[r2SCAN on HSE06 geometries] alpha-Al2O3 in R-3c, Ca on Al's site next to F on O's site, charge +2, spin 1, about C1 symmetry: net spin on all the Al atoms = -0.03 electrons, net spin on all the Ca atoms = 0.03 electrons, net spin on all the F atoms = 0.00 electrons, net spin on all the O atoms = 2.00 electrons